{"formula": "bare Si0.5Ge0.5(100), with buckled dimers (p(2×2))", "case": "surface Si atom (bonded to 2 Si and Ge, and to F of the adsorbate; 0.5 Å below the adsorbate-free surface's top heavy atom) beside reacted SF6 (split into F3S (on Ge), F (on Ge) and 2 × F (on Si)), coverage 0.82 per nm²", "xc": "r2SCAN ΔSCF on r2SCAN+rVV10 geometries", "remark": "its lab check passed, but had no case like this; one random arrangement of the alloy; other products may be lower", "binding energy E_b of the silicon 2p3/2 level with respect to the vacuum level of the surface without adsorbates (calibrated to one measured line) [eV]": 105.26, "binding energy offset of the silicon 2p3/2 photoemission peak from the substrate's own peak [eV]": 1.05, "Si 2p3/2 initial-state shift vs. the substrate line [eV]": 0.61, "final-state (screening) contribution to the Si 2p3/2 binding energy shift from the substrate line [eV]": 0.44}
{"formula": "(2×1)-reconstructed Si(100) surface with one Si–NH2 and one Si–H per dimer, all Si–NH2 on the same side of the row", "case": "surface Si atom (bonded to N and Si, and to F and N of the adsorbate; 0.4 Å below the adsorbate-free surface's top heavy atom) beside reacted NF3 (split into N (on Si) and 3 × F (on Si)), coverage 0.85 per nm²", "xc": "HSE06 ΔSCF on r2SCAN+rVV10 geometries", "remark": "other products may be lower", "binding energy E_b of the silicon 2p3/2 level with respect to the vacuum level of the surface without adsorbates (calibrated to one measured line) [eV]": 105.84, "binding energy offset of the silicon 2p3/2 photoemission peak from the substrate's own peak [eV]": 2.48}